DFT results

According to HSE06, a Bi atom occupying a Si lattice site in Si2N2O (disilicon dinitride oxide) (Cmc2_1) (spin state with total moment 0 μB for defect charge +1 and 1 μB for defect charge 0) (remark: such values missed their lab check) has a 0 K emission peak width (FWHM) for capture of a CBM electron by the +1 charge state of 0.53 eV and an emission bandwidth at 0 K for hole capture by a center of charge 0 of 0.52 eV. At the HISS level, a La atom occupying a Zr lattice site in ZrSiO4 (zirconium orthosilicate) (I4_1/amd) (spin state with total moment 1 μB for defect charge 0 and 0 μB for defect charge -1) (remark: such values missed their lab check) shows a 0 K emission peak width (FWHM) for capture of a CBM electron by the 0 charge state of 0.68 eV. According to r2SCAN, interstitial In in zinc-blende indium(III) phosphide (spin state with total moment 0 μB for defect charge +3 and 1 μB for defect charge +2) (remark: such values missed their lab check) has a 0 K emission peak width (FWHM) for capture of a CBM electron by the +3 charge state of 0.15 eV. At the DD-r²SCAN level, a Sc atom occupying a Hf lattice site next to interstitial Cu in baddeleyite-type hafnia (spin state with total moment 1 μB for defect charge -1 and 0 μB for defect charge -2) (remark: one charge is never the lowest (negative U); the host also self-traps holes; such values missed their lab check) shows an emission bandwidth at 0 K for hole capture by a center of charge -2 of 0.51 eV. At the r2SCAN level, a C atom occupying an O lattice site next to an O monovacancy in β-gallium(III) oxide (C2/m) (first O site 3-coordinate by Ga, mean 1.91 Å, second O site 4-coordinate by Ga, mean 2.01 Å, spin-only moments 0 μB (charge 0) and 1 μB (charge -1)) (remark: one charge is never the lowest (negative U); one vibration describes it poorly; the host also self-traps holes; such values missed their lab check) shows an emission bandwidth at 0 K for hole capture by a center of charge -1 of 0.42 eV. At the HSE06 level, Si on C's site next to interstitial O in 4H-SiC (P63mc) (on the quasi-cubic site of C, net spin 1 μB at charge +3 and 0 μB at charge +2) (remark: one charge is never the lowest (negative U); such values missed their lab check) shows a 0 K emission peak width (FWHM) for capture of a CBM electron by the +3 charge state of 0.42 eV. According to DD-r²SCAN, a C atom occupying an O lattice site next to interstitial Li in α-quartz silicon dioxide (P3_221) (spin state with total moment 1 μB for defect charge 0 and 0 μB for defect charge -1) (remark: such values missed their lab check) has a 0 K emission peak width (FWHM) for capture of a CBM electron by the 0 charge state of 0.68 eV and an emission bandwidth at 0 K for hole capture by a center of charge -1 of 0.68 eV. According to DD-r²SCAN, a P atom occupying a Si lattice site next to a N monovacancy in beta-silicon nitride (at the N site with 3 Si neighbors (average distance 1.74 Å), spin moment 1 μB in the -1 charge state and 0 μB in the -2 charge state) (remark: one charge is never the lowest (negative U); such values missed their lab check) has a 0 K emission peak width (FWHM) for capture of a CBM electron by the -1 charge state of 0.51 eV and an emission bandwidth at 0 K for hole capture by a center of charge -2 of 0.49 eV. At the HSE06 level, a Zn atom occupying an In lattice site in bixbyite indium(III) oxide (Ia-3) (at the In site with 6 O neighbors (average distance 2.19 Å), spin moment 2 μB in the +1 charge state and 1 μB in the 0 charge state) (remark: the same atoms are lower as another defect; such values missed their lab check) shows a 0 K emission peak width (FWHM) for capture of a CBM electron by the +1 charge state of 0.46 eV. According to r2SCAN, interstitial W in α-aluminum oxide (R-3c) (total magnetic moment 0 μB for q = +6 and 1 μB for q = +5, metastable configuration at q = +5) (remark: the same atoms are lower as another defect; one charge is never the lowest (negative U); an unsure charge correction; one charge would lose its carrier to a band; such values missed their lab check) has a 0 K emission peak width (FWHM) for capture of a CBM electron by the +6 charge state of 0.73 eV. At the DD-r²SCAN level, a F atom occupying an O lattice site in cubic yttria (total magnetic moment 1 μB for q = 0 and 0 μB for q = -1, metastable configuration at q = -1) (remark: a lower electronic state was found; the host also self-traps holes; such values missed their lab check) shows an emission bandwidth at 0 K for hole capture by a center of charge -1 of 0.50 eV. According to r2SCAN, Cl on O's site in monoclinic ZrO2 (P21/c) (on the O site with 3 Zr neighbours at a mean 2.09 Å, net spin 1 μB at charge 0 and 0 μB at charge -1) (remark: one charge would lose its carrier to a band; the host also self-traps holes; such values missed their lab check) has an emission bandwidth at 0 K for hole capture by a center of charge -1 of 0.40 eV.